{"formula": "BaPtGe2 (barium platinum germanide)", "sg": "R-3m", "xc": "r2SCAN", "E_f [eV atom⁻¹]": -0.76}
{"formula": "Au2ZnGa3", "sg": "Pn-3m", "xc": "HSE06", "E_f [eV atom⁻¹]": -0.22}
{"formula": "Mn2PtPdNi2", "sg": "P4/mmm", "case": "at 4 GPa", "xc": "PBEsol", "total magnetic moment per atom [Bohr magnetons per atom]": 1.49}
{"formula": "ordered MgS0.5Se0.5", "sg": "I-42d", "xc": "HSE06", "calculated band-gap energy [eV]": 3.99}
{"formula": "Cd1 Pb4 S1 Te6 Zn2", "sg": "Cm", "xc": "PBEsol", "calculated direct gap Eg,dir [eV]": 0.762}
{"formula": "Cu2CdHfSe4", "sg": "P1", "xc": "PBEsol", "calculated band-gap energy [eV]": 0.17}
{"formula": "Nb3Co intermetallic", "sg": "P4/mmm", "case": "at the lattice parameters of Nb3Ru", "xc": "r2SCAN", "avg. NN distance rNN [Å]": 2.788, "average distance from the Co site to its 8 nearest neighbors [Å]": 2.788}
{"formula": "BaAl2Mn2O8 (barium aluminum manganese oxide)", "sg": "P-3", "xc": "r2SCAN", "electron effective mass [m0]": 4.76}
{"formula": "ordered Ni3Si0.5Ge0.5", "sg": "I4/mmm", "xc": "r2SCAN", "density of electronic states g(E) within roughly 0.4 eV on either side of the Fermi level [states/eV per atom]": 0.624}
{"formula": "NiV2Se6", "sg": "C2/m", "xc": "optPBE-vdW", "density of electronic states g(E) within roughly 0.2 eV on either side of the Fermi level [states/eV per atom]": 0.321}
{"formula": "C1 Mn2 Sb1", "sg": "P63/mmc", "xc": "HSE06", "remark": "doubtful", "average volume per atom [Å^3/atom]": 15.8}
{"formula": "Sr2WTiO6 (strontium tungsten titanium oxide)", "sg": "C2/m", "xc": "PBEsol", "ΘD (elastic) [K]": 541.0}
{"formula": "WMn2Ge (tungsten manganese germanide)", "sg": "P4/mmm", "case": "biaxially strained by +1.5% in the (001) plane", "xc": "r²SCAN-L", "density of electronic states g(E) within roughly 0.2 eV on either side of the Fermi level [states/eV per atom]": 0.396, "mean carrier speed at the Fermi energy [10⁵ m/s]": 3.531, "E(ε) − E(0) [meV per atom]": 9.055, "⟨σ∥⟩ (tension positive) [GPa]": 6.442}
{"formula": "Zr4AlN5 (zirconium aluminum nitride)", "sg": "R-3m", "xc": "MACE-MPA-0 (machine-learned potential)", "c44 [GPa]": 125.8, "Poisson's ratio from the Hill-averaged bulk and shear moduli": 0.292, "longitudinal sound velocity vl (polycrystalline) [km/s]": 7.621, "transverse elastic wave velocity in the polycrystal [km/s]": 4.127, "ΘD (elastic) [K]": 605.4}
{"formula": "LaAu4Ge3 (lanthanum gold germanide)", "sg": "P4/mmm", "xc": "PBEsol", "density of electronic states g(E) within roughly 0.2 eV on either side of the Fermi level [states/eV per atom]": 0.394}
{"formula": "Sc6Ru4FeCo intermetallic", "sg": "P4/mmm", "case": "+2% uniaxial strain parallel to [100]", "xc": "r2SCAN", "total magnetic moment per atom [Bohr magnetons per atom]": 0.23}